We ran rev-vdW-DF2 on trigonal TaNbN(11-20) (P3m1, No. 156) (slab thickness = 6.2 Å) and found that its density of states within about 0.2 eV of the Fermi level is 0.769 states/eV per atom.
We ran r2SCAN meta-GGA on B2 ScRu(110) (Pm-3m, No. 221) (slab thickness = 18.2 Å) and found that its density of states within about 0.2 eV of the Fermi level is 0.843 states/eV per atom.